## the reaction MoCl5* → MoCl4* + Cl* on Mo(110) precovered with 10.7 Si per nm², 1.12 nm² cell
optB88-vdW//rev-vdW-DF2 results
remark: the same calculation in rev-vdW-DF2 missed its lab check on clean surfaces' barriers; no saddle, as the path falls straight to the products
top of the proposed energy profile, with the gas-phase reactant as the zero of energy: -2.53 eV

## the reaction SiH3CH3* → SiH2CH3* + H* on Ru(0001)
optB88-vdW//rev-vdW-DF2 results
remark: the same calculation in rev-vdW-DF2 missed its lab check; it probably has a faster way to split; no saddle was found on the path; a reactant or product has no intact minimum
top of the proposed energy profile, with the gas-phase reactant as the zero of energy: -2.19 eV